Simulation summary

Q: What does r²SCAN+rVV10 give for an O atom (bonded to H and C; accepting an H bond from O, donating an H bond to O) of intact adsorbed acetylacetone (enol) on dried amorphous SiO2, with strained, exposed Si and 1.4 free OH per nm² (coverage 0.69 per nm²) (remark: one small patch, and a learned potential made the glass; the surface is metastable, as it has a lower form; at best metastable, as a reacted form is lower)?
A: The bond distance R(O–H) is 1.04 Å, the bond distance R(O–C) is 1.30 Å, the H-bond distance as acceptor, measured to the H on the donor O is 2.04 Å, the H-bond distance between its own H and the accepting O atom is 1.47 Å and the height above the topmost non-hydrogen atom of the adsorbate-free surface is -0.9 Å.